Formula, Space group, Functional, Result, measured
CoAsTe, P21/c, r2SCAN, density 7.85 g/cm³; E_compound − E_competing phases 0 meV atom⁻¹; crystal binding energy relative to isolated atoms 3.51 eV atom⁻¹; D(EF) 0.12 per eV per atom, -
CdI2-type titanium ditelluride, -, PBE, density 5.87 g/cm³; E_compound − E_competing phases -27 meV atom⁻¹; crystal binding energy relative to isolated atoms 4.07 eV atom⁻¹; D(EF) 0.50 per eV per atom, "density = 6.24 g/cm³, cohesive energy = 3.84 eV per atom (heats of formation)"
sodium copper trifluoride (NaCuF3), C2/c, r2SCAN, density 4.02 g/cm³; E_compound − E_competing phases 15 meV atom⁻¹; crystal binding energy relative to isolated atoms 3.82 eV atom⁻¹, -
Fe2Sn, Fd-3m, PBE, density 8.60 g/cm³; crystal binding energy relative to isolated atoms 4.17 eV atom⁻¹; D(EF) 1.04 per eV per atom, -
Na2CrMoS4, P3m1, r2SCAN, density 3.64 g/cm³; E_compound − E_competing phases 43 meV atom⁻¹; crystal binding energy relative to isolated atoms 4.01 eV atom⁻¹, -
Mn4Co4NiSn, R3m, PBE, density 8.37 g/cm³; crystal binding energy relative to isolated atoms 4.39 eV atom⁻¹; D(EF) 0.59 per eV per atom, -
IrCu3H6, R-3m, r2SCAN, density 6.48 g/cm³; E_compound − E_competing phases 42 meV atom⁻¹; crystal binding energy relative to isolated atoms 3.24 eV atom⁻¹, -
IrAsTe, P213, r2SCAN, density 10.98 g/cm³; E_compound − E_competing phases -52 meV atom⁻¹; crystal binding energy relative to isolated atoms 4.59 eV atom⁻¹, "IrAsTe (pyrite type, Pa-3): density = 11.19 g/cm³ (298 K, X-ray density)"
LiBaSb, P63/mmc, r2SCAN+rVV10, density 4.66 g/cm³; E_compound − E_competing phases -69 meV atom⁻¹; crystal binding energy relative to isolated atoms 3.36 eV atom⁻¹, -
natisite-type lithium titanium silicate, -, r2SCAN+U, density 3.10 g/cm³; E_compound − E_competing phases -12 meV atom⁻¹, -
Cs3Mg2F7, I4/mmm, r2SCAN, density 4.76 g/cm³; E_compound − E_competing phases 25 meV atom⁻¹; crystal binding energy relative to isolated atoms 4.36 eV atom⁻¹, -
GdMgPtPb, F-43m, r2SCAN+rVV10, density 11.09 g/cm³; crystal binding energy relative to isolated atoms 4.45 eV atom⁻¹; D(EF) 0.337 per eV per atom, -
Rb2PaF7, C2/c, r2SCAN+rVV10, density 5.50 g/cm³; crystal binding energy relative to isolated atoms 5.27 eV atom⁻¹, -
AlAsO4, I41md, r2SCAN, density 5.12 g/cm³; E_compound − E_competing phases 22 meV atom⁻¹; crystal binding energy relative to isolated atoms 5.12 eV atom⁻¹, "AlAsO4 (trigonal, P3121): density = 3.36 g/cm³ (293 K, X-ray density)"
NaLi2N, R-3m, r2SCAN, density 1.80 g/cm³; E_compound − E_competing phases 152 meV atom⁻¹; crystal binding energy relative to isolated atoms 2.42 eV atom⁻¹, -
Rh3Sn, I4/mmm, r2SCAN, density 11.73 g/cm³; E_compound − E_competing phases 12 meV atom⁻¹; crystal binding energy relative to isolated atoms 5.16 eV atom⁻¹; D(EF) 0.89 per eV per atom, -
Eu2Bi2Te2S3, P-3m1, r2SCAN+rVV10, density 6.81 g/cm³; crystal binding energy relative to isolated atoms 3.96 eV atom⁻¹; D(EF) 0.07 per eV per atom, -
KCr5Te4Se4, C2/m, r2SCAN, density 5.35 g/cm³; E_compound − E_competing phases 35 meV atom⁻¹; crystal binding energy relative to isolated atoms 3.40 eV atom⁻¹; D(EF) 0.21 per eV per atom, -
potassium bisulfate (KHSO4), P21, r2SCAN+rVV10, density 2.42 g/cm³; crystal binding energy relative to isolated atoms 4.23 eV atom⁻¹, "KHSO4 (orthorhombic, Pbca): density = 2322 kg/m³ (298 K)"
GaTeCl, Pnnm, r2SCAN+D4, density 4.44 g/cm³, GaTeCl (phase not stated): density = 4.17 g/cm³
LiNi2MnO4, C2/c, r2SCAN+U, density 5.56 g/cm³; E_compound − E_competing phases 47 meV atom⁻¹, -
Rb2LiYSb2, P-4m2, r2SCAN, density 3.87 g/cm³; E_compound − E_competing phases -30 meV atom⁻¹; crystal binding energy relative to isolated atoms 2.95 eV atom⁻¹, -
Ni2CoCl6, P-31m, r2SCAN+U, density 3.33 g/cm³; E_compound − E_competing phases 1 meV atom⁻¹, -
Ca7LaRu, Cmcm, r2SCAN, density 2.46 g/cm³; E_compound − E_competing phases 2 meV atom⁻¹; crystal binding energy relative to isolated atoms 2.82 eV atom⁻¹; D(EF) 0.92 per eV per atom, -